First-principles data

r2SCAN+U predicts that rhombohedral RaFeO3 (R-3m, #166) has a calculated density of 7.78 g/cc, a formation energy with respect to competing phases of -21 meV/atom and a DOS at the Fermi level of 0.16 per eV per atom. rev-vdW-DF2 predicts that monoclinic Sc3Se2Br5 (C2/m, #12) has a calculated density of 4.14 g/cc and a formation energy with respect to competing phases of 66 meV/atom. GGA-PBE gives rhombohedral TlNi2Se3 (R-3m, #166) a calculated density of 6.86 g/cc and a cohesive energy (E_coh) of 3.57 eV per atom. r²SCAN gives rhombohedral Er3Rh5Al2 (R-3m, #166) a calculated density of 10.58 g/cc and a DOS at the Fermi level of 0.332 per eV per atom. r²SCAN gives monoclinic NiTeSe (P2_1/c, #14) a calculated density of 6.97 g/cc, a formation energy with respect to competing phases of 6 meV/atom, a cohesive energy (E_coh) of 3.42 eV per atom and a DOS at the Fermi level of 0.45 per eV per atom. In the lab, NiTeSe (kitkaite, P-3m1) shows a density of 7.22 g/cm³ (natural mineral). r²SCAN predicts that orthorhombic Mg5Tl2 (Ibam, #72) has a calculated density of 5.48 g/cc, a formation energy with respect to competing phases of -6 meV/atom, a cohesive energy (E_coh) of 1.88 eV per atom and a DOS at the Fermi level of 0.337 per eV per atom. When it is measured, the density is 5.43 g/cm³ (Mg5Ga2 type, powder, X-ray density). r2SCAN+rVV10 gives NaTl2CrCl6 (P-3m1) a calculated density of 4.35 g/cc, a formation energy with respect to competing phases of 20 meV/atom and a cohesive energy (E_coh) of 3.31 eV per atom. r²SCAN predicts that NaSrP (P-62m) has a calculated density of 3.09 g/cc, a formation energy with respect to competing phases of -81 meV/atom and a cohesive energy (E_coh) of 3.07 eV per atom.